First-principles data

F₂O₆P₂Zr in P3̄m1, No. 164 by SevenNet-l3i5+D3(BJ) (machine-learned potential) -> Hill shear modulus 26.50 GPa, Young's modulus E in the Hill approximation 63.31 GPa, C11 147.5 GPa, C12 50.92 GPa, C13 14.52 GPa, C33 16.71 GPa
ClSbSe in P2₁/m, No. 11, isolated sheet, 2 layers by HSE06+D3(BJ) -> EA 4.84 eV
CuSnSb2 in I-42d, neutral Sb vacancy, 32-atom cell by r2SCAN meta-GGA -> density of states within about 0.4 eV of the Fermi energy 0.506 states/eV per atom
Rh₃W in P6₃/mmc, No. 194, (101̄1)-oriented surface, 9.6 Å film by r2SCAN meta-GGA -> E_surf 3.06 J/m2
B2 ScIr in Pm-3m, neutral Ir vacancy, 32-atom cell, Ir-rich by DFT-LDA (remark: doubtful: it includes the strain energy of another functional's geometry) -> defect formation energy 2.13 eV
Cs2YbCl4 in I4/mmm, (100) surface, 10.6 Å film by DFT (PBEsol) -> E_surf 0.18 J/m2
BrHIY in P3̄m1, No. 164, isolated sheet, 2 layers by r2SCAN+D3(BJ) -> ionization potential 6.50 eV
Ag₂BeSeSiTe₃ in P1, No. 1 by HLE17 -> reciprocal of the direction-averaged inverse hole effective mass 0.377 m0, optical transition energy (median) 4.814 eV